Computed values

When tetragonal CsInCl4 [#88] is calculated with r²SCAN + SOC, the valence-band spin splitting is 0.00 meV, the spin-splitting coefficient αVB is 0.00 eV Å, the SOC-induced conduction-band spin splitting is 0.00 meV and the spin-splitting strength α in the conduction band is 0.00 eV Å.

We ran r²SCAN + SOC on monoclinic C10H8Ag3ClN2O4S2 [#15] and found that its valence-band spin splitting is 0.00 meV, its spin-splitting coefficient αVB is 0.00 eV Å, its SOC-induced conduction-band spin splitting is 0.00 meV and its spin-splitting strength α in the conduction band is 0.00 eV Å.

We ran r²SCAN + SOC on CsRb(ClO3)2 [C2/c] and found that its valence-band spin splitting is 0.00 meV, its spin-splitting coefficient αVB is 0.00 eV Å, its SOC-induced conduction-band spin splitting is 0.00 meV and its spin-splitting strength α in the conduction band is 0.00 eV Å.

When monoclinic LaCdB5O10 [#14] is calculated with r²SCAN + SOC, the valence-band spin splitting is 0.00 meV, the spin-splitting coefficient αVB is 0.00 eV Å, the SOC-induced conduction-band spin splitting is 0.00 meV and the spin-splitting strength α in the conduction band is 0.00 eV Å.